DFT results

crystal; space group; case; functional; remark; result
CuFeO3; R-3, #148; (10-11) face, outermost layer O, subsurface Cu, O and Fe; r2SCAN+U; -; surface energy 1.50 J/m^2
MgSixGe1−xN2 (x = 0.625); Pna2_1, #33; random-alloy phase; r²SCAN; -; "alloy mixing energy E_mix 6.3 meV atom⁻¹; interaction parameter of mixing Ω_mix 0.108 eV per shared site; calculated density 3.66 g/cm^3; unit-cell volume increase over the Vegard value 0.0 %"
PbxV1−xO (x = 0.875); P4/nmm, #129; random-alloy phase; r2SCAN+rVV10; -; "mean separation between nearest-neighbor lead and oxygen atoms 2.32 angstrom; mean separation between nearest-neighbor vanadium and oxygen atoms 1.99 angstrom"
Bi2GeO5; Cmc2_1, #36; Bi_Ge; r2SCAN with HSE06 band edges; -; "(0/-1) level relative to the valence band maximum 1.26 eV; (0/-1) level's depth below the conduction band minimum 2.50 eV"
NaCl-type DySb; -; (100) face, outermost layer DySb, subsurface DySb; r2SCAN+rVV10; -; direction-averaged surface stress (tensile positive) 1.1 N/m
HgSbAs; R3m, #160; (10-17) face, outermost layer Hg, subsurface Sb; r2SCAN+rVV10; -; work function Φ 4.75 eV
La3MnGaS7; P6_3, #173; (10-10) face, outermost layer half a layer of Mn, subsurface S; r²SCAN; -; μ_loc (topmost Mn atoms) 3.96 μ_B
TixZr1−xS2 (x = 0.897); P-3m1, #164; random-alloy phase; HSE06; -; computed energy band gap 0.75 eV
HfZrO; P2_1/c, #14; (010) face, outermost layer half a layer of O, subsurface HfZr; r²SCAN; -; direction-averaged surface stress (tensile positive) 0.6 N/m
LaBiO4; C2/c; Bi on La's site; HSE06; further charges may be stable; "(+2/+1) level relative to the valence band maximum 0.79 eV; (+2/+1) level's depth below the conduction band minimum 1.66 eV; (+1/0) level relative to the valence band maximum 0.88 eV; (+1/0) level's depth below the conduction band minimum 1.57 eV"
Zr2Ni2Sn; P4/mbm; (110) surface, ending in Zr over Ni; r²SCAN; -; work function Φ 3.45 eV
La5Ir4Sn10; P4/mbm, #127; (100) face, outermost layer half a layer of LaSn2, subsurface Ir, Sn, La, Sn, Sn, La, Sn, Ir, Ir, Sn, La, Sn, Sn, La, Sn, Ir, LaSn2 and Ir; r²SCAN; -; surface energy 1.13 J/m^2